Computed values

formula; space group; method; formation energy [eV/atom]
half-Heusler TmPtSb; -; r²SCAN; -1.4
LaSc8; No. 139; r²SCAN; 0.1
Rh2ZrSn; No. 59; r²SCAN; -0.8
GeTeSe; No. 25; r²SCAN+rVV10; -0.1